DFT results

Crystal & Symmetry & System & Method & Near-Fermi-level density of states (DOS, window half-width ≈ 0.4 eV) [states/eV per atom] \\
\hline
TiMo7 & Cmmm & Nb substituting for Mo (site 1 of 4), 7.14% Nb & DFT (r2SCAN) & 0.563 \\
NaTlIn$_2$C$_2$ & P-6m2 & Pb on the Tl site (Pb$_\text{Tl}$), 1/4 substitution & DFT-PBEsol & 0.276 \\